## monoclinic tungsten molybdenum sulfide W2MoS6 [Cm]
SevenNet-l3i5 (machine-learned potential) results
remark: doubtful: it includes the strain energy of another functional's geometry
formation enthalpy: -0.83 eV/atom